* monoclinic HfO2 in P21/c, Ca on Hf's site next to Ta on Hf's site, charge 0, spin 1/2, about C1 symmetry, nucleus: Ta with 7 O at 1.87 to 2.24 Å, part of the defect, 3.85 Å from the atom with the most spin: hybrid DFT (HSE06) (remark: this charge is never the stable one) site spin magnetisation (Voronoi-cell integration) 0.000 electrons
* 4H-CSi, $\mathrm{P_{Si}}$-$\mathrm{Be_{Si}}$ pair, 4H polytype, charge 0, spin 1/2, on the hexagonal site of Si and the quasi-cubic site of Si, about C1 symmetry, nucleus: Si with 4 C at 1.86 to 1.90 Å, 1.86 Å from the atom with the most spin, the 3rd highest in isotropic coupling's size of 3 such: DD-PBE0 on HSE06 geometries site spin magnetisation (Voronoi-cell integration) 0.004 electrons